{"formula": "MnPTe3", "sg": "C2/m", "xc": "r²SCAN+rVV10", "remark": "doubtful: it includes the strain energy of another functional's geometry", "formation energy [eV/atom]": -0.08}
{"formula": "ordered In0.625Ga0.375Se0.625S0.375", "sg": "Pm", "xc": "PBE+D3", "theoretical direct gap Eg,dir [eV]": 0.463}
{"formula": "LiCo6P4", "sg": "P-6m2", "case": "-3% (11-20) biaxial strain", "xc": "PET-OMAD-S (machine-learned potential)", "volume [A^3/atom]": 10.4}
{"formula": "ordered Sr0.5Ca0.5Cd2Bi2", "sg": "P2/m", "xc": "SevenNet-l3i5 (machine-learned potential)", "formation energy [eV/atom]": -0.35}